DFT results

Q: What does HSE give for N on O's site with added H near the interface of amorphous SiO2 on amorphous InGaZnO4 (model 2) (1.8 Å into the amorphous SiO2 from interface 1) (remark: one site in one model; not checked against measurements)?
A: The E$_B$, positive when bound, relative to interstitial H 5.0 Å deep in amorphous SiO$_2$, E$_F$ at the centre of the amorphous InGaZnO$_4$ gap is 1.73 eV and the hydrogen binding energy with respect to interstitial H 5.0 Å into amorphous SiO$_2$ (positive = bound), Fermi level at the conduction-band minimum of amorphous InGaZnO$_4$ is 3.04 eV.